First-principles data

HSE06 run on Ge3Si3N8 in R3 finished: calculated widest gap in the density of states around EF = 4.680 eV, calculated HOMO-LUMO gap = 4.680 eV
HSE06 run on Al4PAs3 in Pmm2, under -2.4% of biaxial strain in the (001) plane finished: calculated widest gap in the density of states around EF = 1.737 eV, calculated HOMO-LUMO gap = 1.737 eV
LAK run on Pb7S6Se in C2/m, #12 finished: calculated widest gap in the density of states around EF = 1.122 eV, calculated HOMO-LUMO gap = 1.122 eV
PBE run on nickel(II) carbonate in R-3c, #167 finished: calculated widest gap in the density of states around EF = 1.632 eV, calculated HOMO-LUMO gap = 1.632 eV